Simulation summary

* RhPdAl2 in Pmma, (112) surface: r²SCAN surface energy σ 1.56 J/m^2
* calcium superoxide (Ca(O2)2) in I4_1/amd: r²SCAN+rVV10 volume per atom 12.7 Å³ per atom